Calculated properties

Compound & Case & Functional & Remark & Result \\
\hline
Cl_O in amorphous Ga-Zn oxide (Ga:Zn = 1:5) & for EF at the conduction band minimum and ½Cl2 and ½O2 reservoirs, at the oxygen site formerly bound to gallium at 1.82 and 1.84 Å and zinc at 1.98 Å & HISS & a learned potential made the glass; not checked against measurements; one site in one model & formation energy (charge +1) 2.84 eV \\
amorphous HfO2 on single-layer WSe2 & O dangling bond (backed by two Hf) (charge -1; 1.6 Å into the amorphous HfO2 from the interface; nearest its centre are O at 0.0 Å, Hf at 2.0 Å and Hf at 2.0 Å) in a stack & PBEsol on HSE06+D3(BJ) geometries & atoms' shifts narrowly missed their lab check; one small model of the interface & initial-state O 1s binding-energy shift caused by the defect (one atom 0.0 Å from the defect's centre) -1.81 eV; initial-state Hf 4f binding-energy shift caused by the defect (mean over 2 atoms 2.0 Å from the defect's centre) -0.53 eV; initial-state O 1s binding-energy shift caused by the defect (one atom 2.4 Å from the defect's centre) -0.37 eV; initial-state O 1s binding-energy shift caused by the defect (one atom 2.7 Å from the defect's centre) -0.34 eV; initial-state O 1s binding-energy shift caused by the defect (one atom 2.8 Å from the defect's centre) -0.14 eV; initial-state O 1s binding-energy shift caused by the defect (one atom 2.9 Å from the defect's centre) -0.30 eV \\
clean MgO(100) & F atom (bonded to W; one of 2 alike) of intact adsorbed WF6, adsorption density 0.71 nm⁻² & r2SCAN ΔSCF on r2SCAN+rVV10 geometries & not checked against measurements; a bond of the surface opens & initial-state part of the F 1s shift (relative to F bonded to W in gaseous WF6) -2.16 eV \\
Ru growth on Ru(10-15) by thermal ALD, half-cycle A: Ru(tmm)(CO)3, half-cycle B: NH3 & doses: 10 Pa for 2 s then 100 Pa for 10 s, with 5 s purges, tmm: trimethylenemethane & a mean-field microkinetic model on r2SCAN+rVV10//rev-vdW-DF2 (worse than guessing on published processes) & this model missed its lab check; every site acts as a step edge in the model; the precursor already loosens a ligand as it lands; the model has no sink for the precursor's carbon, so any that stays limits growth; no growth of Ru, with solid C favoured; that may be false, as this functional puts deposition too far uphill & net Ru growth per cycle (100 °C) 0.00 atoms/nm²; net Ru growth per cycle (200 °C) 0.00 atoms/nm²; net Ru growth per cycle (300 °C) 0.00 atoms/nm²; net Ru growth per cycle (400 °C) 0.00 atoms/nm² \\
the gas-phase dissociative electron attachment e⁻ + IrF → Ir + F⁻ & - & r2SCAN-D4//ωB97X-D3(BJ) & not checked against measurements; includes a large, rough spin-orbit shift & thermochemical threshold energy at 0 K 1.03 eV \\
adsorbate-free Rh(111) & B atom (bonded to 3 Cl, and to Rh of the surface) of intact adsorbed BCl3, adsorption density 1.01 nm⁻² & r2SCAN ΔSCF on r2SCAN+rVV10 geometries & not checked against measurements; at best metastable, as a reacted form is lower & core-level B 1s binding-energy shift (relative to B bonded to 3 Cl in gaseous BCl3, after adding the adsorbate-free surface's work function) -3.94 eV; initial-state part of the B 1s shift (relative to B bonded to 3 Cl in gaseous BCl3, after adding the adsorbate-free surface's work function) -0.69 eV; final-state (screening) part of the B 1s shift (relative to B bonded to 3 Cl in gaseous BCl3, after adding the adsorbate-free surface's work function) -3.25 eV \\
gas-phase dissociative ionization e⁻ + Sb(vinyl)3 → Sb(vinyl)2 + C2H3⁺ + 2 e⁻ & - & B2GP-PLYP-D3(BJ)//ωB97X-D3(BJ) & not checked against measurements & thermochemical threshold energy at 0 K 11.31 eV \\
oxygen vacancy in amorphous In–Ga–Zn–O (In:Ga:Zn = 1:1:2) & sample #6, 162 atoms & HSE06 & a learned potential made the glass; not checked against measurements; the RPA puts such levels lower in energy & transition level below conduction band (+2/0, between each charge's most stable site) -0.01 eV \\